DFT results

Compound, Space group, Functional, Remark, Result
Fe3Mg4O7, "R-3m, no. 166", r²SCAN+rVV10, the magnetic order is undecided, net spin moment 0.86 μ_B/atom
Cu2MgO4, Fd-3m, r²SCAN+rVV10, -, density 5.05 g cm⁻³; signed distance to the hull of all other phases (positive above) 25 meV/atom; cohesion energy 4.39 eV atom⁻¹
Ga2Ir2K, "I4/mmm, no. 139", r²SCAN, -, modulus of rigidity (G) 39 GPa; Young's modulus 100 GPa
H7LaNi2, "Amm2, no. 38", GGA-PBEsol, -, density 5.83 g cm⁻³; N(EF) 0.11 per eV per atom